First-principles data

Compound  Symmetry  Functional  Result
MgRuNiAl  F-43m  DFT-r2SCAN  formation energy -0.4 eV/atom
orthorhombic YAlN2  Pna21  PET-OMat-S (machine-learned potential)  volume 14 Å³/atom